DFT results

Crystal; Case; Functional; Remark; ΔE_seg for the lowest-energy segregation site, bulk NiSi2 substitutional reference (negative = attractive) [eV]
Ni substituting for Si at the Σ3 (111)[1-10] symmetric tilt grain boundary in fluorite NiSi2; one antisite atom per 0.88 nm²; DFT (PBEsol); not checked against measurements; 1.29